DFT results

compound, symmetry, theory, r2SCAN electron-phonon coupling constant λ at a doping of 0.05 holes per atom, logarithmic average phonon frequency ω_log at 0.05 holes per atom in r2SCAN [meV], r2SCAN superconducting transition temperature from anisotropic theory with 0.05 holes per atom [K], r2SCAN-calculated critical temperature for superconductivity at a hole doping level of 0.05 per atom [K]
Cu₂HgGeSeS₃, Cm, r2SCAN meta-GGA, 0.16, 12.2, 0.0, 0.0
Cu₂CdGeSe₃S, Cm, r2SCAN meta-GGA, 0.13, 11.2, 0.0, 0.0
AgAsS, Pnma, r2SCAN meta-GGA, 0.28, 7.9, 0.0, 0.0
MgHg₃Te₄, P4̄3m, r2SCAN meta-GGA, 0.19, 5.2, 0.0, 0.0
Ag2HgGeTe3S, Cm, r2SCAN meta-GGA, 0.40, 4.8, 0.2, 0.2
Cu₂ZnSnS₄, Pmn2₁, r2SCAN meta-GGA, 0.10, 13.9, 0.0, 0.0